Q: What does r2SCAN meta-GGA give for a neutral Pd interstitial (Pdᵢ) in Pd₇GaAs₂ [I4/mmm] (30-site supercell, all Δμ = 0 relative to the elemental phases) (remark: doubtful: a reported test of magnetic order or of stability may not show what is said of it)?
A: The formation energy is 0.27 eV.

Task: estimate the r²SCAN+D3(BJ)-ATM result for a neutral W-site vacancy (V_W) (site 1 of 3) in TaW₃Mo₃N₇ [Cm] (42-site supercell, all Δμ = 0 relative to the elemental phases).
Answer: formation energy -1.81 eV